Pnma SrSnO3(001)/I-42d CuGaSe2(110) by r²SCAN+rVV10 with HSE06 band edges → hole barrier from SrSnO3 into CuGaSe2 -2.92 eV, electron barrier from CuGaSe2 into SrSnO3 -0.709 eV
I4/mmm In(101) on F-43m BP(111)A, fit 3 by r²SCAN+rVV10 → shortest interatomic distance across the interface 2.32 Å, interface dipole potential step ΔV -1.91 eV